DFT results

short-circuited SrVO3(001)/Hf0.5Zr0.5O2(001)/SrVO3(001) capacitor with a polar Pca2_1 film and VO2-terminated electrodes, 8 cation planes thick, ordered alloy, cubic perovskite SrVO3 strained to fit the film, abrupt single-domain model, polarization counted from cubic fluorite
functional: r2SCAN+rVV10
remark: the same calculation in HSE06 missed its lab check; the electrode is strained by up to 6.8%; an electrode reconstructed; sensitive to spin
Schottky barrier for holes ΦBp (P toward the contact): 1.72 eV